Ge2SSe [P4/mmm], at 2 GPa / DFT (LDA) / unit-cell edge length a 3.799 Å / lattice parameter c 5.373 Å / theoretical density 5.489 g/cm³ / average distance from each atom to its closest neighbor 2.686 Å / mean distance d_avg of the 6 nearest atoms from the Ge site 2.686 Å
ordered GaP0.625As0.375 [Pm, monoclinic], +1.5% (100) biaxial strain / DFT-PBE / unit-cell edge length a 6.780 Å / b 4.003 Å / lattice parameter c 13.19 Å / theoretical density 4.350 g/cm³ / average distance from each atom to its closest neighbor 2.412 Å / shortest center-to-vertex distance in the As coordination polyhedron 2.467 Å